Computed values

Task: estimate the DD-PBE0 on HSE06 geometries result for Ba on Hf's site next to S on O's site in monoclinic HfO2 (space group P21/c) (charge +1, spin 1/2, on the O site with 3 Hf at a mean 2.08 Å, about C1 symmetry, nucleus: O with 3 Hf at 2.04 to 2.13 Å, 2.46 Å from the atom with the most spin) (remark: this charge is never the stable one).
Answer: ¹⁷O isotropic hyperfine coupling constant -29.0 MHz, anisotropic part b of the ¹⁷O hyperfine interaction (A∥ = a<sub>iso</sub> + 2b) -15.7 MHz, ¹⁷O quadrupolar coupling constant C<sub>Q</sub> 1.21 MHz and Voronoi spin population of the atom 0.096 electrons